Simulation summary

## Se-doped Σ9 (221)[1-10] symmetric tilt grain boundary of fcc Cu, one Cu atom replaced by solute per 0.77 nm² of GB, 2.2 Å from the boundary plane
r²SCAN results
remark: this method missed its lab check
segregation energy from a substitutional site in bulk Cu (negative if bound): -0.37 eV

## amorphous InGaZnO4 (a-InGaZnO4), Ga atom (bonded to 5 O at 1.89 to 2.00 Å), undefected host, quenched structure no. 1
r²SCAN results
remark: such values missed their lab check; a learned potential made the glass; the sign means little, as η is near 1
quadrupole coupling C_Q of ⁷¹Ga: 17.1 MHz
field-gradient asymmetry η: 0.96

## amorphous indium zinc oxide with an atomic In:Zn ratio of 1:5, Zn atom (bonded to 3 O; to 4 O without the defect; 2.80 Å from the defect) at an O vacancy holding one H (charge +1; as H on metal; the missing O was bonded to 4 Zn; nearest metals Zn at 1.9 Å, Zn at 2.0 Å, Zn at 2.0 Å, Zn at 2.8 Å and Zn at 3.1 Å)
HSE06 on r²SCAN geometries results
remark: such values missed their lab check; a learned potential made the glass
quadrupole coupling C_Q of ⁶⁷Zn: 54.2 MHz

## gas-phase abstraction reaction of H atoms with In(CH3)3 to give In(CH2)(CH3)2 and H2
PBE0-D3(BJ)//ωB97X-D3(BJ) results
remark: the same calculation in ωB97M-V missed its lab check on activation energies
activation enthalpy at 298 K (from separated reactants, doublet path): 20.1 kJ/mol